Calculated properties

crystal; symmetry; method; remark; magnetic moment [μB/atom]
hexagonal TaRbS3; P63mc, No. 186; r2SCAN+rVV10; -; 0.00
cubic Hg2PtTh; F-43m, No. 216; r²SCAN; -; 0.00
cubic ZrFeSe; F-43m, No. 216; r²SCAN; -; 0.00
hexagonal InCdLa; P63mc, No. 186; r²SCAN; -; 0.00
hexagonal TcMoP2; P-6m2, No. 187; r²SCAN; -; 0.00
trigonal ScBr3; P-31m, No. 162; r2SCAN+D4; -; 0.00
hexagonal Ga3Ir2OsTi3; P-62m, No. 189; r²SCAN; -; 0.00
rhombohedral FeLi2IO6; R-3, No. 148; r2SCAN+U; -; 0.00
tetragonal ordered Na0.5Li0.5Cl; P4/mmm, No. 123; r2SCAN+rVV10; -; 0.00
cubic TlCdLi2; Fm-3m, No. 225; r²SCAN; -; 0.00
tetragonal CuNaO; I4/mmm, No. 139; r²SCAN; -; 0.00
antiperovskite Ca3GeN; -; r²SCAN; the magnetic order is undecided; 0.11